formula; space group; functional; remark; energy of mixing from Hg2MgO3 and Cd2MgO3 in the Cmc21 structure [meV/atom]
monoclinic MgHgCdO3; Cc, monoclinic; revTPSS; doubtful: it includes the strain energy of another functional's geometry; -2.449